Calculated properties

Task: estimate the harmonic transition-state theory on RPBE//rev-vdW-DF2 result for splitting of chemisorbed AlH3Cl into adsorbed AlH2Cl and a hydrogen adatom on Al-terminated Al3Ta(110).
Answer: log10 of the rate constant of the forward reaction in s⁻¹ at 200 °C 12.1, log10 of the rate constant of the forward reaction in s⁻¹ at 300 °C 12.3, log10 of the rate constant of the forward reaction in s⁻¹ at 400 °C 12.5 and log10(k_rev/s⁻¹) at 300 °C, per site at unit coverages 12.1

Task: estimate the harmonic transition-state theory on rev-vdW-DF2 result for the reaction TiI4* + H* → TiI3* + HI* on N/Ti-terminated TiN(100) (remark: this method missed its lab check on barriers; an adsorbed state has a lower form, perhaps behind a barrier; a lower path, on which other bonds change too, may exist; DFT didn't follow the whole path).
Answer: base-10 logarithm of the per-site forward rate constant in s⁻¹ at 200 °C and unit coverages 7.5, base-10 logarithm of the per-site forward rate constant in s⁻¹ at 300 °C and unit coverages 8.3 and base-10 logarithm of the per-site forward rate constant in s⁻¹ at 400 °C and unit coverages 8.8

Q: What does harmonic transition-state theory on RPBE//rev-vdW-DF2 give for BHBr2* → BBr2* + H* on Mo(111) (remark: only an estimate, as no saddle converged; a reactant or product has no intact minimum; further bonds break past the saddle)?
A: The log10 of the rate constant of the forward reaction in s⁻¹ at 200 °C is 6.6, the log10 of the rate constant of the forward reaction in s⁻¹ at 300 °C is 7.7, the log10 of the rate constant of the forward reaction in s⁻¹ at 400 °C is 8.6 and the log10 of the probability of reaction per surface impingement from the gas at 300 °C is 0.0.

Task: estimate the harmonic transition-state theory on rev-vdW-DF2 result for the reaction Rh(acac)(cod)* → Rh(cyclo[CH2CH2CHCHCH2CHCHCH])(acac)* + H* on Rh(111) precovered with 10.2 H per nm² (1.57 nm² cell, acac: acetylacetonate, cod: 1,5-cyclooctadiene) (remark: this method missed its lab check on clean surfaces' barriers; may be too fast, as any rise to the separated fragments isn't counted).
Answer: log10 of the rate constant of the forward reaction in s⁻¹ at 200 °C 4.6, log10 of the rate constant of the forward reaction in s⁻¹ at 300 °C 6.0 and log10 of the rate constant of the forward reaction in s⁻¹ at 400 °C 7.0